[LAK on r2SCAN geometries] amorphous In-Ga-Zn oxide (In:Ga:Zn = 1:3:6), O atom (neighbours Zn at 1.94 Å (which has 3 O), Zn at 1.97 Å (4 O), Zn at 2.00 Å (4 O), Zn at 2.12 Å (5 O); 3.02 Å from the defect) at an O vacancy (charge +1; the missing O was bonded to 1 In, 1 Ga and 2 Zn; nearest metals Zn at 1.8 Å, Zn at 1.9 Å, Ga at 2.3 Å, In at 2.5 Å and Zn at 2.8 Å) (remark: a learned potential made the glass; this form is never the stable one in HSE06): net s spin on the atom (in its PAW sphere) = 0.005 electrons, net p spin on the atom (in its PAW sphere) = 0.053 electrons
[LAK on r2SCAN geometries] amorphous phase of InGaZnO4 (270 K/ps quench), Ga atom (neighbours O at 1.81, 1.83, 1.89 and 1.93 Å; H at 2.04 Å; nearest metal Zn at 3.13 Å; 2.04 Å from the defect) at interstitial H (charge 0; as H on metal; nearest metals Zn at 1.8 Å, Ga at 2.0 Å, Zn at 2.7 Å, In at 3.1 Å and Ga at 3.1 Å) (remark: a learned potential made the glass; the structure isn't a minimum in HSE06; this form is never the stable one in HSE06): net s spin on the atom (in its PAW sphere) = -0.008 electrons, net p spin on the atom (in its PAW sphere) = -0.005 electrons, net d spin on the atom (in its PAW sphere) = 0.011 electrons
[HSE06 on r2SCAN geometries] amorphous In-Ga oxide (In:Ga = 2:1), Ga atom (neighbours O at 1.83, 1.84 and 1.86 Å; nearest metal Ga at 3.20 Å; 1.77 Å from the defect) with the most spin in its sphere at an O vacancy (charge +1; the missing O was bonded to 1 In and 2 Ga; nearest metals Ga at 1.8 Å, Ga at 2.1 Å, In at 2.3 Å, In at 3.1 Å and In at 3.5 Å) (remark: a learned potential made the glass; it may ionize in a larger cell; this form is never the stable one in HSE06): net s spin on the atom (in its PAW sphere) = 0.079 electrons, net p spin on the atom (in its PAW sphere) = 0.087 electrons, net d spin on the atom (in its PAW sphere) = 0.011 electrons
[LAK on r2SCAN geometries] amorphous Ga-Zn oxide (Ga:Zn = 1:2), H atom (neighbours Zn at 1.78 Å (which has 4 O), Zn at 1.81 Å (3 O), Zn at 1.98 Å (4 O); nearest O at 2.46 and 2.54 Å) at interstitial H (charge 0; as H on metal; nearest metals Zn at 1.8 Å, Zn at 1.8 Å, Zn at 2.0 Å, Zn at 2.6 Å and Ga at 2.8 Å) (remark: a learned potential made the glass; the structure isn't a minimum in HSE06; this form is never the stable one in HSE06): net s spin on the atom (in its PAW sphere) = 0.143 electrons